At the HSE06 level, a vacancy on the phosphorus sublattice in GaP (total magnetization (μB): 0 for q = +1, 1 for q = 0) (remark: one charge is never the lowest (negative U); such values missed their lab check) shows an emission width at 0 K (electron capture at charge +1) of 0.13 eV and an emission width at 0 K (hole capture at charge 0) of 0.19 eV.
At the HSE06 level, C on Si's site next to Hf on Si's site in β-Si3N4 (P63/m) (net spin 1 μB at charge +1 and 0 μB at charge 0, in a metastable form at charge 0) (remark: such values missed their lab check) shows an emission width at 0 K (electron capture at charge +1) of 0.57 eV.